PET-OMAD-S (machine-learned potential) predicts that a neutral Cu interstitial in Ba2Sr2Cu (space group P4/mmm) (30-atom cell, from the pure elements) has a formation energy E$_{f}$ of 0.29 eV.

PBEsol predicts that a (110) slab of MgCo$_{3}$Al$_{2}$ intermetallic (space group P4/mmm) (film thickness 8.1 Å) has a WF of 4.53 eV.

PBEsol+DMFT gives neutral Hf on the Nb site in NbHf$_{3}$C$_{2}$Si$_{2}$ (space group P3m1) (32-site supercell) a long-time d-shell moment in the paramagnet (maximum over sites) of 0.111 μ_B and a largest instantaneous d-electron local moment of 1.696 μ_B.

r2SCAN predicts that a neutral Ga vacancy in Pt6AuGa (space group P4/mmm) (32-atom cell) has a density of states within about 0.4 eV of the Fermi energy of 0.850 states/eV per atom.

HISS predicts that Sb substituting for Se in a sheet of MoSSe (1 in 12) (remark: doubtful) has an ionization potential of 6.04 eV.

r2SCAN predicts that the neutral Cl vacancy in Ba$_{3}$SiCl$_{2}$ (space group Immm) (supercell size: 30 atoms, reference: pure elements) has a formation energy E$_{f}$ of 4.71 eV.

r2SCAN+SOC gives neutral Pd on the Ga site in Pd$_{4}$GaAl$_{3}$ intermetallic (space group R3) (supercell size: 32 atoms, reference: pure elements) (remark: doubtful: it includes the strain energy of another functional's geometry) a formation energy E$_{f}$ of 1.27 eV.

PBEsol gives the neutral Sr vacancy (6-fold site) in strontium indium phosphide Sr$_{8}$In$_{2}$P (space group P-1) (supercell size: 33 atoms, reference: pure elements) (remark: doubtful) a formation energy E$_{f}$ of 1.51 eV.